Calculated properties

r2SCAN+rVV10 gives perovskite-type SrTiO3 in which lanthanum replaces 1 of the strontium atoms and aluminum replaces 1 of the titanium atoms in 4 formula units (lowest arrangement found, (111) film at +2% biaxial strain, space group P1, pseudocubic axes a ≤ b ≤ c) (remark: not checked against measurements; for one orientation of the dopants) an a of 3.896 Å, a unit-cell dimension b of 3.899 Å, a c of 3.912 Å, a cell volume per formula unit of 59.38 Å3, an average M–X–M angle between connected octahedra of 170.2 deg and a largest absolute difference between a cell angle and 90° of 1.3 deg.

r²SCAN gives Heusler ZnNi2Ge an a of 5.736 Å.

DFT-LDA gives ZnO in the flat-layer P6_3/mmc-type hexagonal structure (planarity imposed), 4.17% of cation sites occupied by Ca (fully relaxed Zn46Ca2O48 supercell, one special quasi-random structure) (remark: not checked against measurements) a lattice constant a of 3.392 Å and a lattice parameter c of 4.429 Å.

DFT-LDA gives polar Pca2₁ HfO2 containing La on 6.25% of cation sites together with compensating O-site vacancies on 1.56% of O sites ((001) thin film under +3% biaxial strain, one quasirandom Hf30La2O63 supercell) (remark: not checked against measurements) a lattice constant a of 5.368 Å, a cell length b of 5.153 Å and a lattice parameter c of 4.951 Å.